First-principles data

Mg3Al2N4 in C2/c, +2.4% uniaxial strain along [100], other dimensions held / revTPSS / calculated VBM–CBM gap 2.73 eV
NaZnP in P6₃mc / DFT (PBEsol) / me* 0.11 mₑ
AsSbSe₂Te, two-dimensional (2D) nanosheet / DFT (PBE) / calculated VBM–CBM gap 0.72 eV
VTi₃Si₈ in Amm2 / DFT (PBEsol) / formation enthalpy -0.59 eV per atom